{"formula": "Fe5C2", "sg": "C2/c", "case": "(001) surface, 4.9 Å film", "xc": "DFT-HSE06", "remark": "doubtful", "work function Φ [eV]": 4.12}
{"formula": "Fe3Pt2", "case": "(001) thin film, ~9 Å thick ({100} of the parent cubic lattice)", "xc": "vdW-DF-cx+SOC", "work function Φ [eV]": 4.65}
{"formula": "tetragonal Th2NBiO", "sg": "I-4m2, tetragonal", "case": "(100) surface, film thickness 8.1 Å", "xc": "DFT-HSE06", "remark": "doubtful", "work function Φ [eV]": 3.10}
{"formula": "Co2AuCu3Sn6", "sg": "P312", "case": "(11-20) surface, 7.0 Å film", "xc": "DFT-HSE06", "work function Φ [eV]": 4.26}
{"formula": "monoclinic Hf3Ta2S2Se8", "sg": "Cm, monoclinic", "case": "freestanding sheet, 1L nanosheet", "xc": "r²SCAN+D3(BJ)", "work function Φ [eV]": 5.32}
{"formula": "rhombohedral SrAu3", "sg": "R-3m, rhombohedral", "case": "(11-20) surface, film thickness 9.3 Å", "xc": "AM05", "work function Φ [eV]": 3.80}
{"formula": "rhombohedral Co2Pd2Ni", "sg": "R3m, rhombohedral", "case": "(11-20) surface, film thickness 7.8 Å", "xc": "DFT-r2SCAN", "work function Φ [eV]": 4.49}
{"formula": "TaWS3Te", "case": "substitutional Sb impurity at the Te site in a sheet, 1 out of 6", "xc": "mBEEF", "remark": "doubtful", "work function Φ [eV]": 5.98}